First-principles data

| Crystal | Space group | System | Theory | Remark | Result |
|---|---|---|---|---|---|
| Rb4KF5 | I4/m | (110) face, 12.4 Å thick film | rev-vdW-DF2 | doubtful: it includes the strain energy of another functional's geometry | E_surf 0.37 J/m2 |
| Ru3CuAl2 | P-3m1 | - | SevenNet-0 (machine-learned potential) | - | elastic stiffness coefficient c44 46.29 GPa; Hill-averaged Poisson ratio 0.373; vL (polycrystal) 5.478 km s⁻¹; speed of sound (shear waves, polycrystal) 2.462 km s⁻¹; elastic-constant Debye temperature TD 346.0 K |
| Ti7NbN8 | R-3m | Bi substituting for Ti (site 1 of 4), 3.57% Bi | DFT (r2SCAN) | - | DOS near EF (about ±0.4 eV) 0.413 states/eV per atom |
| Li2H6S3O | Cm | - | MACE-MPA-0+D3(BJ) (machine-learned potential) | - | maximum zone-centre vibrational frequency of the computational cell 3701 cm-1 |
| SrYAgSe3 | P21/m | - | DFT (r2SCAN) | - | cell volume per atom 26.5 Å³ per atom |
| In2Se5 | I4/m | (100) face, 7.3 Å thick film | DFT (r2SCAN) | - | E_surf 0.17 J/m2 |
| TiHf2NbTe8 | P1 | Se substituting for Te (site 8 of 8), 1 in 16 | rev-vdW-DF2 | - | DOS near EF (about ±0.4 eV) 0.501 states/eV per atom |
| Ti2CrTa3C6 | C2/m | neutral Cr-on-Ta antisite defect (site 1 of 2), supercell size: 24 atoms | optPBE-vdW | - | DOS near EF (about ±0.4 eV) 0.385 states/eV per atom; near-EF spin polarization 17.64 %; total magnetic moment per cell 5.213 μB; largest on-site spin moment 1.852 μB |